DFT results

2H-MoTe$_{2}$ (P63/mmc) with a substitutional I_Te density of 2.6×10²⁰ cm⁻³ (1% of the Te sublattice), periodically doped bulk layered solid, neutral dopants, cell held at the pristine r2SCAN+rVV10 size and shape, no spin-orbit interaction
functional: r2SCAN on r2SCAN+rVV10 geometries
remark: not checked against measurements
E$_{c}$(K) − E$_{CBM}$ in the undoped host: 0.138 eV
change on doping in the energy of the conduction valley at K relative to the band edge: 0.010 eV
depth of the valence valley at K below the valence band edge in the undoped host: 0.071 eV
change in the K-point valence valley depth below the VBM due to doping: -0.005 eV

2H-MoS$_{2}$ (P63/mmc) containing 2.3×10²¹ cm⁻³ substitutional Te_S defects (6.25% of S sites), periodically doped bulk layered solid, neutral dopants, cell held at the pristine r2SCAN+rVV10 size and shape, no spin-orbit interaction
functional: HSE06 on r2SCAN+rVV10 geometries
remark: not checked against measurements
E$_{c}$(K) − E$_{CBM}$ in the undoped host: 0.002 eV
change on doping in the energy of the conduction valley at K relative to the band edge: 0.166 eV